Calculated properties

[r2SCAN+rVV10, against HSE06's band edges] Mg₂CdBe₂Te₅ (space group P2₁), P substituting for Te: P acceptor level above the valence band maximum = 0.49 eV, depth of the deepest CTL from the closest band edge = 0.49 eV